First-principles data

crystal, symmetry, system, method, calculated energy band gap [eV], experiment
ordered Cd0.2Zn0.8S0.4Te0.6, R3m, -, HISS+SOC, 1.36, -
(11-20)-oriented AuNb2C surface, R3m, 4.7 Å film, GGA-PBEsol, 0.00, -
(010)-oriented Ni6PdCo3 surface, P21/m, 7.0 Å film, r²SCAN, 0.00, -
Cu2ZrSSeTe, C2/m, "(001) surface, 14.0 Å film", HSE, 0.95, -
PbSe2, I4/mcm, "(100) surface, 12.8 Å film", HSE, 0.52, -
(10-10)-oriented Sn2AuCo3 surface, P-3m1, 11.2 Å film, r2SCAN+rVV10, 0.00, -
(001)-oriented Sn6InRh4 surface, I-42m, 14.5 Å film, HISS, 0.00, -
(110)-oriented In5Pt surface, I4/mcm, 10.5 Å film, HISS, 0.00, -
(10-10)-oriented InNi2Y surface, P63/mmc, 3.8 Å film, HSE12s, 0.00, -
(001)-oriented rock-salt GaTe surface, -, 17.4 Å film, HSE, 0.00, bulk GaTe (C2/m): band gap 1.69 eV (298 K)
(11-20)-oriented SnTa4C2As surface, P-6m2, 8.1 Å film, r2SCAN+SOC, 0.00, -
Hf8C4N, R-3m, -, HISS, 0.00, -